CHf2 in R-3m; r2SCAN meta-GGA; volume: 16.3 Å^3/atom
BeCs4N2 in R-3m, NSP calculation; r2SCAN+rVV10; volume: 27.5 Å^3/atom
GeSr3Tl2 in Cmcm; r2SCAN+rVV10; formation energy from the elements: -0.57 eV/atom
H2MgY2 in I4/mmm; r2SCAN meta-GGA; net magnetization: 0.00 μ_B/atom
Ge6Li10O18Sr in P1; r2SCAN meta-GGA; volume: 11.4 Å^3/atom
Cd6O8Pd in Fm-3m; HSE06 hybrid DFT; calculated E_g: 1.51 eV
Cs2O13Ti6 in C2/m; HSE06 hybrid DFT; optical permittivity ε_opt: 4.50; lowest optical phonon frequency at Γ: 62 cm-1; highest zone-centre phonon wavenumber with the longitudinal-optical (LO) correction: 940 cm-1
B2GaN2 in P-3m1; r2SCAN+rVV10; net magnetization: 0.00 μ_B/atom
ClCrSe in Pmma; r2SCAN+rVV10 (remark: or more); heaviest principal electron mass: 50 m0
Na2GeTeO6 in R3; a calculation of effective masses (r2SCAN on HSE06's structure, without spin-orbit coupling); lowest hole effective mass in any crystal direction: 13.66 m0; maximum eigenvalue of the hole effective-mass tensor: 34.36 m0; energy separation between the highest and second-highest valence bands at the VBM k-point: 0.16 eV; minimum vertical separation between the two lowest conduction bands near the CBM (r2SCAN): 3.21 eV; closest approach in energy of the top valence band to the next lower band around the VBM: 0.01 eV
BrS3 in P-1; the Bethe-Salpeter equation (on r2SCAN's bands); lowest singlet exciton binding energy from the Bethe–Salpeter equation: 0.953 eV; first bright exciton energy above S_1: 630 meV; total oscillator strength of the lowest bright exciton: 0.72 per nm³; oscillator strength f of the lowest-energy bright exciton, maximized over light polarization: 2.1 per nm³; E(S_1) − E(T_1): 620.7 meV
Bi2Se4Sn in C2/m; HSE06 hybrid DFT; calculated E_g: 0.75 eV
LaSnZn in P63/mmc; a learned potential, harmonic, on a structure that the potential relaxed and DFT didn't; frequency of the softest zone-centre optic mode with a machine-learning interatomic potential (negative when imaginary): 30 cm-1; highest zone-centre mode wavenumber from an ML force field neglecting LO/TO splitting: 220 cm-1; MLIP-predicted frequency of the softest cell-doubling mode (negative for an unstable mode): 24 cm-1; largest imaginary phonon frequency from a machine-learning potential (given as negative, 0 if none): 0 cm-1; highest phonon frequency from a machine-learned interatomic potential: 222 cm-1; first moment of the normalised phonon DOS from a machine-learned potential: 117 cm-1
BSiV in Cmcm; phonons alone in PBEsol, at 300 K; electron mean free path λ (300 K): 19.4 nm
ZnGa6Al in Pm; r2SCAN+rVV10; ρ: 5.68 g/cm^3; energy above the convex hull of competing phases: 32 meV atom⁻¹; cohesive energy: 2.92 eV/atom; D(E_F): 0.21 per eV per atom
Ru5Sb2Ti4 in P3m1; r2SCAN meta-GGA; volume: 16.0 Å^3/atom